Crystal; System; Functional; Remark; Result
Ru(0001), with a quarter layer of O in hcp hollows (2×2); "etch step *Ru + *OH + HBr(g) → *Ru-Br + H2O(g) (HBr turning OH into H2O; once the site has reacted with 1 HBr), 1.01 nm² cell"; rev-vdW-DF2//r²SCAN+rVV10; "not checked against measurements; other bonds change too; the reference surface relaxed to a lower form"; energy change of reaction, separated reactants to products after desorption -1.24 eV
amorphous SiO2 film surface with an areal OH density of 4.1/nm²; "reaction [C2H3O2]* + Hf(MeCp)2Me(OMe) → Me* + [C2H3O2]Hf(MeCp)2(OMe) (Hf(MeCp)2Me(OMe) = methoxo(methyl)bis(methylcyclopentadienyl)hafnium) at a full inhibitor layer of acetic acid (bound by AcOH + OH* → C2H3O2* + H2O; 3.4 per nm²), less one molecule per cell,, 1.45 nm² cell"; optB88-vdW//r²SCAN+rVV10; "not checked against measurements; one patch of a glass that a learned potential made; the separated products may be too high; the slab has a lower form"; ΔE_r for non-interacting reactants going to non-interacting products -0.71 eV
elementary step Al(CH3)3F* + * → Al(CH3)3* + F* on Mo(111); -; rev-vdW-DF2; this method puts whole depositions too far uphill; ΔE_rxn (species adsorbed separately) -1.16 eV
conversion of surface-bound BH3 to surface-bound BH2 and one H adatom on Rh(111) with acac preadsorbed at an areal density of 1.3 nm⁻²; 1.57 nm² cell, acac: acetylacetonate; RPBE//rev-vdW-DF2; "not checked against measurements; a bond is so stretched that an adsorbate may be little more than its pieces"; ΔE_rxn (species adsorbed separately) -0.16 eV
dissociation of Al(acac)I* into Al(acac)* and I* on Al/Rh-terminated RhAl(110); acac: acetylacetonate; optB88-vdW//rev-vdW-DF2; "this method puts whole depositions too far uphill; a pose with a barely broken bond is lower"; ΔE_rxn (species adsorbed separately) -0.25 eV
the reaction NH3* → NH2* + H* on Mo/Si-terminated tetragonal MoSi2(110); -; optB88-vdW//rev-vdW-DF2; not checked against measurements; ΔE_rxn (species adsorbed separately) 0.06 eV
amorphous Al2SiO5 network; reaction Si-O + H2O → Si-OH + H-O of one molecule with one Si-O bond, at one 1.61 Å bond picked as typical, with the attacked Si bonded to 4 O, and the leaving O to 2 Si at an angle of 144° to the bond; PBE0-D3(BJ) on r²SCAN+rVV10 geometries; "the same calculation in r2SCAN+rVV10 missed its lab check on reaction energies; a learned potential made the glass; the search is unsure in glasses with a metal"; energy of reaction from the separated gas molecule and glass, negative when energetically favored 0.43 eV